[rev-vdW-DF2] surface decomposition of CH₂CHCHC* to CHCHCHC* + H* on the Si termination of NbSi₂(101̄2): d_TS(C-H), breaking bond = 1.72 Å, rigid-slab imaginary frequency at the first-order saddle point, given as a positive number = 992 cm-1, net Bader charge of the adsorbate at the transition state = -2.61 e, zero-point energy contribution to the forward activation barrier = -0.16 eV